Crystal & Space group & Theory & Zr 4d electron count per atom (filled states) & V 3d electron count per atom (filled states) & Occupied V 3d band center relative to the Fermi level [eV] & Ge 4s electron count per atom (filled states) & Occupied Ge 4s band center relative to the Fermi level [eV] & Ge 4p electron count per atom (filled states) \\
\hline
Zr$_2$V$_4$Ge$_3$C$_3$ & C2/c, #15 & r²SCAN & 3.0 & 3.9 & -2.58 & 1.4 & -9.10 & 2.9 \\